a-InGaZnO₄ (cooling rate 3 K/ps), Zn atom (bonded to 4 O; 3.04 Å from the defect) at interstitial H (charge -1; as H on metal; nearest metals In at 1.8 Å, Ga at 2.7 Å, Zn at 2.9 Å, Ga at 2.9 Å and In at 2.9 Å) by HSE06 on r2SCAN geometries (remark: such values missed their lab check; a learned potential made the glass; usually not the lowest form at this charge; includes a lasting rearrangement of the glass) -> ⁶⁷Zn quadrupolar coupling constant C_Q 21.9 MHz
amorphous multicomponent oxide with In, Ga and Zn cations in a mole ratio of 2:1:1, Zn atom (bonded to 4 O at 1.88 to 1.98 Å), melt-quench model no. 7, without defects by LAK on r2SCAN geometries (remark: such values missed their lab check; a learned potential made the glass) -> ⁶⁷Zn quadrupolar coupling constant C_Q 13.5 MHz
amorphous multicomponent oxide with In, Ga and Zn cations in a mole ratio of 5:1:6, Zn atom (bonded to 4 O; 2.95 Å from the defect) at interstitial H (charge -1; as a hydroxyl; nearest metals Zn at 2.3 Å, Zn at 2.4 Å, Zn at 2.8 Å, Zn at 2.8 Å and In at 2.8 Å) by r2SCAN meta-GGA (remark: such values missed their lab check; a learned potential made the glass; it may ionize in a larger cell; metals trap two of the electrons, and in HSE06 such forms are almost never as stable as charge +1; includes a lasting rearrangement of the glass) -> ⁶⁷Zn quadrupolar coupling constant C_Q 25.2 MHz, EFG asymmetry parameter η 0.59
amorphous In-Zn oxide (In:Zn = 1:2), Zn atom (bonded to 4 O; 3.96 Å from the defect) at interstitial H (charge +1; as a hydroxyl; nearest metals Zn at 2.4 Å, Zn at 2.6 Å, Zn at 2.6 Å, In at 2.7 Å and Zn at 2.8 Å) by r2SCAN meta-GGA (remark: such values missed their lab check; a learned potential made the glass; the sign means little, as η is near 1) -> ⁶⁷Zn quadrupolar coupling constant C_Q 21.5 MHz, EFG asymmetry parameter η 0.91